## tetragonal AgNbHf [P4/nmm], (100) slab, 6.8 Å film
HSE06 results
computed band gap: 0.0 eV

## cubic CdNaAs [F-43m], (110) slab, 4.6 Å film
PBEsol results
electron affinity: 2.8 eV

## monoclinic ZnMg2S3 [Cc], Sb-on-Mg substitution (site 2 of 2), 1 in 12
r2SCAN+D4 results
computed widest gap near the Fermi level: 0.828 eV
computed gap between filled and empty levels: 0.828 eV

## rhombohedral Mo3V3Si2 [R32], (10-10) slab, 3.9 Å film
HSE06 results
work function: 4.2 eV

## SrMoGeO5 [C2/c], neutral O vacancy (site 1 of 3), 32-atom cell
PBEsol results
computed gap between filled and empty levels: 0.000 eV

## trigonal FeRaLiF6 [P312], (11-20) slab, 10.6 Å film
HISS results
ionization potential: 10.0 eV

## rhombohedral IrCaSr3O6 [R-3c]
PBEsol results
largest spin moment on one atom: 0.480 μB

## tetragonal AlAg2Ti [P4/mmm]
r2SCAN+rVV10 results
computed band gap: 0.0 eV